Calculated properties

## HfBr2F2 [P4/mmm]
r2SCAN+D3 results
exfoliation energy (E_exf): 9.2 meV/Å^2

## PtTe2 [P-3m1]
optB86b-vdW results
exfoliation energy (E_exf): 33.3 meV/Å^2

## α-GeS
r2SCAN+D4 results
exfoliation energy (E_exf): 26.9 meV/Å^2
E_exf (no vdW term): 12.67 meV/Å^2

## Bi2 In2 Te5 [P-3m1]
vdW-DF-cx results
exfoliation energy (E_exf): 26.6 meV/Å^2
monolayer ionization potential: 4.664 eV
net magnetic moment per unit area of a freestanding monolayer: 0 μB per nm²
calculated band gap shift of the free-standing single layer relative to the bulk: 0.00 eV
vacuum level offset ΔE_vac between the two sides of an isolated layer: 0.00 eV